Within r2SCAN+rVV10, SiMe3(NMe2) adsorbed on hydroxylated β-Ga2O3(010), with 5.8 terminal OH and 5.8 bridging OH per nm² (coverage 0.73 per nm², intact) is found to have a slab deformation energy of 0.08 eV, an adsorbate distortion energy of 0.03 eV, a ΔE_int of the deformed adsorbate and slab of -1.06 eV and an Ec^nl contribution to E_ads of -0.44 eV.
Within r2SCAN+rVV10, Si₂H₆/H:4H-SiC(0001), with each top-layer Si bonded to a single H (coverage 1.02 per nm², intact) is found to have a slab deformation energy of 0.00 eV, an adsorbate distortion energy of 0.00 eV, a ΔE_int of the deformed adsorbate and slab of -0.19 eV and an Ec^nl contribution to E_ads of -0.17 eV.